r2SCAN+rVV10 run on bare TiN(100), reaction InCp → In* + C5H5* (InCp = (cyclopentadienyl)indium), 1.16 nm² cell (remark: this method missed its lab check on barriers; a lower path may exist) finished: transition-state energy (relative to the separated reactants) = -0.39 eV
PBE0-D3(BJ) on r2SCAN+rVV10 geometries run on glassy LaAlO3, reaction La-O + H2O → La-OH + H-O of one molecule with one La-O bond, at one 2.48 Å bond picked as typical, with the attacked La bonded to 8 O, and the leaving O to 4 La at angles of 94°, 98° and 147° to the bond (remark: barely checked against measurements; a learned potential made the glass; other bonds change too; probably about 0.2 eV too low, to judge by coupled cluster on molecules; the search is unsure in glasses with a metal; the attacked bond doesn't fully break) finished: transition-state energy (relative to the free gas and the empty glass) = 0.00 eV, activation barrier (from the molecule's lowest state beside the bond) = 0.20 eV
rev-vdW-DF2//r2SCAN+rVV10 run on non-crystalline SiO2 with 4.1 surface OH groups per square nanometer, reaction O-[C3H9Si]* + ZrCl4 → O-ZrCl3* + [C3H9Si]Cl at a full inhibitor layer of (dimethylamino)trimethylsilane (bound by SiMe3(NMe2) + H* → SiC3H9* + C2H7N; 2.8 per nm²), less one molecule per cell,, 1.45 nm² cell (remark: not checked against measurements; one patch of a glass that a learned potential made; the slab has a lower form) finished: transition-state energy (relative to the separated reactants) = 0.95 eV, activation barrier (from the adsorbed state) = 1.66 eV, reaction energy (from the separated reactants to the adsorbed products) = -0.45 eV, reaction energy (from the separated reactants to the separated products) = -0.09 eV
rev-vdW-DF2//r2SCAN+rVV10 run on bare tungsten(110), reaction MoCl5 → MoCl4* + Cl* at a full inhibitor layer of thiophene (bound by thiophene → C4H4S*; 2.7 per nm²), 1.48 nm² cell (remark: not checked against measurements; from a constrained structure, not a true saddle) finished: transition-state energy (relative to the separated reactants) = -0.85 eV, shift of the transition-state energy by the inhibitor (inhibited less uninhibited surface, each at its best site) = 5.28 eV
r2SCAN on r2SCAN+rVV10 geometries run on organosilicate glass (SiCOH) with two methyl groups to three Si (modelled as Si27C18O45H54), reaction Si-O + H2S → Si-SH + H-O of one molecule with one Si-O bond, at one 1.62 Å bond picked as typical, with the attacked Si bonded to 3 O and 1 C, and the leaving O to 2 Si at an angle of 150° to the bond (remark: barely checked against measurements; the glass is a bond-switching model; probably about 0.2 eV too low, to judge by coupled cluster on molecules) finished: transition-state energy (relative to the free gas and the empty glass) = 2.17 eV, activation barrier (from the molecule's lowest state beside the bond) = 2.25 eV
ωB97M-V//r2SCAN+rVV10 run on amorphous HfO2 with 6.7 OH per nm², reaction O-H* + HfCp(NMe2)3 → O-Hf(C5H5)(NMe2)2* + HNMe2 (HfCp(NMe2)3 = (cyclopentadienyl)tris(dimethylamido)hafnium) at a full inhibitor layer of hexanethiol (bound by HexSH + OH* → C6H13S* + H2O; 4.2 per nm²), 1.19 nm² cell (remark: not checked against measurements; from a constrained structure, not a true saddle; one patch of a glass that a learned potential made) finished: transition-state energy (relative to the separated reactants) = 4.10 eV, activation barrier (from the adsorbed state) = 4.91 eV, shift of the transition-state energy by the inhibitor (inhibited less uninhibited surface, each at its best site) = 5.91 eV
optB88-vdW//r2SCAN+rVV10 run on hydroxylated monoclinic ZrO2(-111), with 4.5 bridging OH per nm², reaction [C5H13O2Si]* + HfCl4 → Cl* + [C5H13O2Si]HfCl3* at a full inhibitor layer of trimethoxy(propyl)silane (bound by Si(nPr)(OMe)3 + H* → SiC5H13O2* + CH4O; 2.3 per nm²), 1.33 nm² cell (remark: not checked against measurements; from a constrained structure, not a true saddle; the constraint may raise the top) finished: transition-state energy (relative to the separated reactants) = 0.78 eV, activation barrier (from the adsorbed state) = 1.23 eV
r2SCAN on r2SCAN+rVV10 geometries run on a-Si:H with C_H = 10 at.% (simulation cell: H12Si108), reaction Si-H + H2 → Si-H + H2 of one molecule with one Si-H bond, at one 1.5 Å bond picked for a low transition state, with the attacked Si bonded to 1 H and 3 Si, and the leaving H to 1 Si (remark: barely checked against measurements; a learned potential made the glass; other bonds change too; some cells of the glass have a lower form; probably about 0.2 eV too low, to judge by coupled cluster on molecules; the highest of 2 saddles; a higher saddle may lie on the way) finished: transition-state energy (relative to the free gas and the empty glass) = 2.07 eV
r2SCAN+rVV10 run on otherwise uncovered (11-20) surface of GaN, reaction H2(g) + CH3* → H* + CH4(g) (exchange with a surface group; the molecule's H atom bonds to the surface group's C atom, and the rest of the molecule stays on the surface) at a surface Ga atom, a neighbouring N bears H, 1.14 nm² cell (remark: not checked against measurements) finished: transition-state energy (relative to the separated reactants) = 1.04 eV, reverse barrier (from the adsorbed products) = 1.14 eV
HSE06-D3(BJ)//r2SCAN+rVV10 run on non-crystalline Al2O3 with 7.2 surface OH groups per square nanometer, reaction O-[C4H12NSi]* + MoOF4 → O-MoOF3* + [C4H12NSi]F at a full inhibitor layer of bis(dimethylamino)dimethylsilane (bound by SiMe2(NMe2)2 + H* → SiC4H12N* + C2H7N; 1.8 per nm²), 1.11 nm² cell (remark: not checked against measurements; from a constrained structure, not a true saddle; one patch of a glass that a learned potential made; other bonds change too; the slab has a lower form) finished: transition-state energy (relative to the separated reactants) = 0.45 eV, activation barrier (from the adsorbed state) = 1.83 eV
optB88-vdW//r2SCAN+rVV10 run on a-Si3N4 with 4.3 NH2/nm² and 4.3 NH/nm², reaction N-H* + RuCpEt(CO)2 → N-RuEt(CO)2* + CpH (RuCpEt(CO)2 = dicarbonyl(cyclopentadienyl)(ethyl)ruthenium) at a full inhibitor layer of acetic acid (bound by AcOH + NH2* → C2H3O2* + NH3; 4.3 per nm²), 1.16 nm² cell (remark: not checked against measurements; its edge-sharing tetrahedra may be unusually reactive; one patch of a glass that a learned potential made; the slab has a lower form) finished: transition-state energy (relative to the separated reactants) = 1.79 eV, activation barrier (from the adsorbed state) = 2.83 eV, shift of the transition-state energy by the inhibitor (inhibited less uninhibited surface, each at its best site) = 1.17 eV, reaction energy (from the separated reactants to the adsorbed products) = 0.88 eV, reaction energy (from the separated reactants to the separated products) = 1.27 eV
r2SCAN on r2SCAN+rVV10 geometries run on glassy MgAl2O4, reaction Mg-O + H2O → Mg-OH + H-O of one molecule with one Mg-O bond, lowest found in a search over such bonds (remark: barely checked against measurements; a learned potential made the glass; probably about 0.2 eV too low, to judge by coupled cluster on molecules; the search is unsure in glasses with a metal; the molecule may have easier ways to react) finished: transition-state energy (relative to the free gas and the empty glass) = -0.05 eV
rev-vdW-DF2//r2SCAN+rVV10 run on bare ruthenium(0001), reaction HfI4 → HfI3* + I* at a full inhibitor layer of pyridine (bound by pyridine → pyridine*; 2.5 per nm²), 1.57 nm² cell (remark: not checked against measurements; from a constrained structure, not a true saddle; the inhibitors move aside, over an unknown barrier) finished: transition-state energy (relative to the separated reactants) = -1.39 eV, shift of the transition-state energy by the inhibitor (inhibited less uninhibited surface, each at its best site) = 3.55 eV
HSE06-D3(BJ)//r2SCAN+rVV10 run on non-crystalline TiO2 with 4.1 surface OH groups per square nanometer, reaction O-H* + Ru(EtCp)2 → O-Ru(EtCp)* + EtCpH (Ru(EtCp)2 = bis(ethylcyclopentadienyl)ruthenium) at a full inhibitor layer of pyridine (bound by pyridine + H* → C5H6N*; 1.4 per nm²), 1.46 nm² cell (remark: not checked against measurements; one patch of a glass that a learned potential made; the reference layer relaxed to a lower form) finished: transition-state energy (relative to the separated reactants) = 1.53 eV, activation barrier (from the adsorbed state) = 2.66 eV, shift of the transition-state energy by the inhibitor (inhibited less uninhibited surface, each at its best site) = 1.19 eV, reaction energy (from the separated reactants to the adsorbed products) = 0.84 eV, reaction energy (from the separated reactants to the separated products) = 1.62 eV
rev-vdW-DF2 on r2SCAN+rVV10 geometries run on Si22C22O33H66 supercell representing low-k OSG (SiCOH) with one terminal methyl per Si, reaction Si-CH3 + H2O → Si-OH + CH4 of one molecule with one Si-CH3 bond, at one 1.85 Å bond picked for a low transition state, with the attacked Si bonded to 2 O and 2 C, and the leaving C to 3 H and 1 Si at angles of 111°, 111° and 113° to the bond (remark: barely checked against measurements; the glass is a bond-switching model; probably about 0.2 eV too low, to judge by coupled cluster on molecules) finished: transition-state energy (relative to the free gas and the empty glass) = 1.59 eV, activation barrier (from the molecule's lowest state beside the bond) = 2.00 eV
rev-vdW-DF2//r2SCAN+rVV10 run on bare Cu(111), reaction TaCl5 → TaCl4* + Cl* at a full inhibitor layer of aniline (bound by aniline → C6H6N* + ½ H2; 5.4 per nm²), 1.48 nm² cell (remark: not checked against measurements; a surface atom is drawn up, over an unknown barrier; from a constrained structure, not a true saddle; its electronic state is in doubt) finished: transition-state energy (relative to the separated reactants) = 2.12 eV, activation barrier (from the adsorbed state) = 2.48 eV, shift of the transition-state energy by the inhibitor (inhibited less uninhibited surface, each at its best site) = 2.87 eV
rev-vdW-DF2 on r2SCAN+rVV10 geometries run on glassy HfSiO4, reaction Si-O + H2O → Si-OH + H-O of one molecule with one Si-O bond, at one 1.68 Å bond picked for a low product, with the attacked Si bonded to 4 O, and the leaving O to 2 Si at an angle of 130° to the bond (remark: barely checked against measurements; a learned potential made the glass; other bonds change too; probably about 0.2 eV too low, to judge by coupled cluster on molecules; the search is unsure in glasses with a metal) finished: transition-state energy (relative to the free gas and the empty glass) = 1.86 eV
HSE06-D3(BJ)//r2SCAN+rVV10 run on fluorinated wurtzite ZnO(10-10) with 11.9 F/nm², ligand transfer F* + Al(C2H5)3 → C2H5* + AlF(C2H5)2, which hands C2H5 to a top Zn atom (originally bonded to 4 F and 1 O), 1.34 nm² cell (remark: r2SCAN+rVV10 missed its lab check on barriers; a higher saddle may lie on the way; a lower path may exist; the surface is metastable, as it has a lower form) finished: transition-state energy (relative to the separated reactants) = -1.18 eV